Computed values

crystal	symmetry	case	functional	remark	result
amorphous InGaZnO4	-	Zn atom (bonded to 4 O; 2.94 Å from the defect) at interstitial H (charge -1; as a hydroxyl; nearest metals Zn at 2.3 Å, Ga at 2.3 Å, Ga at 2.5 Å, Ga at 2.6 Å and Zn at 2.9 Å)	DFT-r2SCAN	such values missed their lab check; a learned potential made the glass; it may ionize in a larger cell; metals trap two of the electrons, and in HSE06 such forms are almost never as stable as charge +1	quadrupole coupling C_Q of ⁶⁷Zn 14.5 MHz; field-gradient asymmetry η 0.85
diamond cubic Si	Fd-3m	As on Si's site next to C on Si's site, net spin 1 μB at charge 0 and 0 μB at charge -1	DFT-HSE06	the pair isn't bound at some charges	transition level above valence band (0/-1) 0.91 eV; transition level below conduction band (0/-1) 0.23 eV
a-Al₂O₃ with a surface OH coverage of 7.2 per nm²	-	reaction MoCl5 → MoCl4* + Cl* at a full inhibitor layer of butyl(dimethylamino)dimethylsilane (bound by SiMe2(nBu)(NMe2) + H* → SiC6H15* + C2H7N; 2.7 per nm²), less one molecule per cell,, 1.11 nm² supercell, gas pressure 10 Pa	transition-state theory on rev-vdW-DF2//r2SCAN+rVV10	not checked against measurements; an unconfirmed saddle; one patch of a glass that a learned potential made; the reference layer relaxed to a lower form; the slab has a lower form; with estimated vibrations	log10 of the rate constant of the reaction from the adsorbed state in s⁻¹ (400 °C) 3.4
3-hexyne adsorbed on TiN(111), with a full layer of NH in the places of the next N	-	coverage 0.68 × 10¹⁴ cm⁻², molecular state	rev-vdW-DF2	not checked against measurements; an idealized termination	adsorption energy (negative if bound) -0.50 eV
Ta/N co-substituted tetragonal HfO₂ of space group P42/nmc, with Ta on 12.5% of cation sites and N on 6.25% of anion sites	-	stress-free, Hf₂₈Ta₄O₆₀N₄ SQS supercell, one configuration	r2SCAN+rVV10	this method missed its lab check; the tetragonal cell is distorted, and is tetragonal only on average	energy relative to the polar Pca21 phase 63.2 meV per formula unit
alpha-quartz silicon(IV) oxide	-	hydrogen–fluorine defect pair (Hᵢ–Fᵢ), total spin moment of 1 μB in the -1 charge state and 0 μB in the -2 charge state	HISS + one-dimensional multiphonon theory with HSE06 coupling	one charge is never the lowest (negative U); the pair isn't bound at some charges; the repulsion is overstated; such values missed their lab check badly, and real capture can be far faster	direct multiphonon capture cross-section at 300 K (electron capture at charge -1) 5.7e-18 cm²
5-layer stack of WSe2 in AbA BcB CbC BaB AcA stacking	-	stacking order: bottom → top, anions: uppercase	optB86b-vdW	not checked against measurements	lattice constant (fixed at the lone layer's) 3.297 Å; interlayer binding energy (per interface) 24.98 meV/Å²; electrostatic potential step (vacuum above minus below) -152.4 mV; out-of-plane 2D polarization (positive upward) -1.349 pC/m
h-boron nitride	P6₃/mmc	hydrogen–vacancy defect pair (Hᵢ–V_N), at the measured lattice, charge -1, spin 1/2, about Cs symmetry, nucleus: B with 3 N at 1.44 to 1.47 Å, 2.67 Å from the atom with the most spin, mean of 2 alike	PBEsol on HSE06 geometries	-	isotropic ¹¹B hyperfine coupling a 1.61 MHz; axial ¹¹B hyperfine coupling b (A∥ = a + 2b) 1.06 MHz; quadrupole coupling eQVzz/h of ¹¹B 3.29 MHz; net spin on the atom (in its Voronoi cell) 0.017 electrons
cubic elemental rhodium	Fm3̄m	oxygen diffusing interstitially, H₂O/H₂ atmosphere at 1 bar per gas, treated as a dilute solid solution with no compound precipitation	r2SCAN+rVV10 + harmonic transition-state theory on rescaled r2SCAN geometries and vibrations	the same calculation in r2SCAN missed its lab check on diffusivities	log10 of the permeability in atoms/(m s) (100 °C) -45.8; log10 of the permeability in atoms/(m s) (400 °C) -16.2; log10 of the permeability in atoms/(m s) (800 °C) -2.4
GaAs (F-43m) with Mg replacing 1.56% of the Ga atoms (3.4×10²⁰ cm⁻³)	-	neutral dopants in a periodic supercell, undoped r2SCAN lattice parameters	DFT-r2SCAN	-	mean linear lattice strain if the cell were freed 0.074 %; linear lattice strain per dopant density 2.17 Å³
bimolecular gas-phase abstraction step SiH₃ + RhCl₃ → SiH₃Cl + RhCl₂	-	-	transition-state theory with Eckart tunneling on CCSD(T)//ωB97X-D3(BJ)	not checked against measurements; in ωB97M-V at 300 °C it's limited by collisions, so only an upper bound; a ground state's spin is unsure; a large T1 diagnostic; needs a change of spin, so may be far slower; overstated, as the saddle lies below the reactants; its basis overbinds saddles with such heavy atoms, so the barrier is probably too low	log10 of the rate constant in cm³ molecule⁻¹ s⁻¹ (100 °C, doublet path, high-pressure limit) -9.4; log10 of the rate constant in cm³ molecule⁻¹ s⁻¹ (200 °C, doublet path, high-pressure limit) -9.3; log10 of the rate constant in cm³ molecule⁻¹ s⁻¹ (300 °C, doublet path, high-pressure limit) -9.3; log10 of the rate constant in cm³ molecule⁻¹ s⁻¹ (400 °C, doublet path, high-pressure limit) -9.2
Si dangling bond (backed by two Si and one O) with B in place of the Si near the interface of Al2O3 on Si(001)	-	d = 0.6 Å into Si, interface 2: lower Si(001)/Al₂O₃	TASK	one site in one model; one charge is only metastable; the same calculation in HSE06 missed its lab check	transition level above valence band of Si (0/-1) 1.20 eV; transition level above valence band of Si (-1/-2) 1.33 eV